First-principles data

ωB97M-V//ωB97X-D3(BJ) run on gaseous Mo(NHSi(NH2)3)(N(CH3)2)3 (remark: a ground state's spin is unsure) finished: ΔEST (triplet minus singlet) = 7.3 kJ/mol
PBE0-D3(BJ)//ωB97X-D3(BJ) run on gaseous NiH(SH)Cl2 (remark: spin-contaminated; a species has a lower, rearranged form) finished: ΔEST (triplet minus singlet) = 0.7 kJ/mol